Simulation summary

LaLuSb (No. 139) was studied in r²SCAN, where its ΔE_f equals -0.97 eV/atom.